Simulation summary

## RbTl2AsBr6 (R-3)
r2SCAN+rVV10 results
volume per atom: 35.7 A^3/atom

## Zr2RuAl3 (P63/mmc)
r2SCAN meta-GGA results
volume per atom: 17.1 A^3/atom

## B<sub>4</sub>MnNb (P6/mmm)
r2SCAN meta-GGA results
volume per atom: 8.6 A^3/atom

## Al<sub>2</sub>PtRh (I4/mmm)
r2SCAN meta-GGA results
volume per atom: 13.8 A^3/atom